Simulation summary

With GGA-PBEsol, we obtain for the Ir3Ni (100) surface (space group I4/mmm, tetragonal) (5.6 Å slab) an electronic density of states near the Fermi level (within about 0.2 eV) of 1.469 states/eV per atom.
Calculations on the Mg4Au3In (10-10) surface (space group R-3m, rhombohedral) (6.8 Å slab) with HISS (remark: doubtful: the cells may differ in a second way, such as a distortion that only some of them made, so their differences needn't come from the stated change) yield an electronic density of states near the Fermi level (within about 0.2 eV) of 0.305 states/eV per atom.
Calculations on a (0001) film of Ir4Co (about 11 Å thick ({111} on the underlying cubic axes), with Ru for the outermost Ir) with LDA+SOC yield an electronic density of states near the Fermi level (within about 0.2 eV) of 1.419 states/eV per atom, a maximum site-projected spin moment of 1.201 μ_B and a maximum absolute m_orb over all atomic sites of 0.075 μ_B.
With optPBE-vdW, we obtain for the (110) surface of CoNi2Zn (space group P4/mmm) (5.3 Å film) an electronic density of states near the Fermi level (within about 0.2 eV) of 1.073 states/eV per atom, a spin polarisation in the vicinity of the Fermi level of -61.83 % and a maximum site-projected spin moment of 1.934 μ_B.